silver thioarsenate (Pmn2_1) (at 1 GPa) was studied in r2SCAN meta-GGA, where its direction-averaged hole mass mh (harmonic mean) equals 1.441 m₀.
Within HSE06+D3(BJ), HfSnPtSe6 (R3) (at 1 GPa) is found to have a computed band gap of 1.18 eV.
Within AM05, BiNi8CuSn2 (P3m1) is found to have a computed band gap of 0.00 eV.
Hf3VCo4 (P4/mmm) (+1% biaxial strain in the (001) plane) was studied in DFT (PBEsol), where its out-of-plane strain normal to (001) equals -1.127 %.